Calculated properties

## O-vacancy defect near the interface of an amorphous HfO<sub>2</sub> film on amorphous SiO<sub>2</sub> (model #2), 2.6 Å into the amorphous HfO2 from interface 1, total charge 0, reaction: the O vacancy + H2 → 2 H on its cations
RPBE + transition-state theory with a kT/h prefactor results
remark: one path at one site in one model; the products have a lower arrangement; not checked against measurements
log10 of the zero-point-corrected reverse rate per second (at 125 °C): -16.7
log10 of the zero-point-corrected reverse rate per second (at 400 °C): -4.4